First-principles data

1. NbMoSe4 (Cm), sheet, 2 layers: PBE+D3(BJ) density of states within about 0.2 eV of the Fermi level 0.634 states/eV per atom
2. double perovskite Sr2AlTaO6 (Fm-3m), neutral vacancy on the strontium sublattice, pure-element reservoirs, 40-atom supercell: GGA-PBE (remark: doubtful: it includes the strain energy of another functional's geometry) defect formation energy 8.1 eV